Computed values

We ran r2SCAN+rVV10 on an MFM capacitor at V = 0 (film: Pca21 Hf0.5Zr0.5O2 (001), both electrodes: Mo (110)) (8 cation planes thick, ordered alloy, bcc Mo strained to fit the film, abrupt single-domain model, polarization counted from cubic fluorite, with 1/2 O added for each outermost cation at its top interface, polarized away from the top interface, at the interface that the polarization points toward) (remark: not checked against measurements; the film reconstructed here) and found that its areal density of O(film)–Mo(electrode) contacts is 11.4 per nm², its minimum d(O–Mo) across the interface (film O, electrode Mo) is 2.11 Å, its interatomic distance averaged over O(film)···Mo(electrode) contacts is 2.18 Å, its areal density of Hf(film)–Mo(electrode) contacts is 13.9 per nm², its minimum d(Hf–Mo) across the interface (film Hf, electrode Mo) is 2.78 Å and its interatomic distance averaged over Hf(film)···Mo(electrode) contacts is 3.27 Å.